DFT results

r2SCAN+U gives MoO6Te in R-3, no. 148 a ρ_calc of 5.51 g/cc and an energy above the lowest-energy combination of other phases of 53 meV/atom.

r2SCAN (on a learned potential's structures, which DFT didn't relax again where its forces were small, with any size correction from that potential's own relaxations) gives CaUO4 in R-3m (ion: O, by: vacancy, directions: 1) a migration barrier for vacancy-mediated O diffusion of 0.21 eV.

r2SCAN gives the (010) surface of BaSn in Cmcm a work function of 1.7 eV.

r2SCAN predicts that a H_i center in Ca3Ni6Y in Cm, no. 8 has a H binding energy (one added atom) of 0.48 eV, a volume occupied by a single inserted H atom of 5.1 Å3 and a change in total magnetic moment of the cell on adding one H atom of 0.00 μ_B.

HSE (33% exact exchange) defect energies in mass action predicts that CuI with 10% CuBr, doped with 10^15 cm⁻³ S, grown at 200 °C with anion share 0.68 (remark: an upper limit) has a log10 of the compensating charge density in cm⁻³ of 12.

PySCF (B3LYP, small basis) gives BMeCl(SMe), 200 °C a transition-state energy on oxide of 0.53 eV, a reaction energy E_rxn on the oxide substrate of -0.57 eV and a log10 of the exposure required to coat the hole, in Pa·s of 7.44.

r2SCAN gives epsilon-tricopper antimonide a ρ_calc of 8.89 g/cc, an energy above the lowest-energy combination of other phases of 101 meV/atom, an E_coh of 3.45 eV atom⁻¹ and a total DOS at the Fermi energy of 0.27 per eV per atom.

DD-r2SCANH with spin-orbit coupling predicts that NaTaO3 in R-3 has a calculated energy band gap of 7.8 eV. As measured, NaTaO3 (orthorhombic, Pnma) has a band gap of 4.1 eV (direct).

r2SCAN predicts that Ga3LuRu in Pm-3m, no. 221 has a formation enthalpy of -0.6 eV atom⁻¹.

PBE predicts that the La2Sb (001) surface in I4/mmm, no. 139 has a surface formation energy of 0.6 J m⁻².

r2SCAN gives ScZr in P4/mmm, no. 123 a total magnetic moment per atom of 0.0 Bohr magnetons per atom.

the study of a defect (r2SCAN, against HSE06's band edges) gives a P_Si center in strontium metasilicate in Pm-3m, no. 221 a defect formation energy at mid-gap under the most favorable growth conditions of 2.43 eV.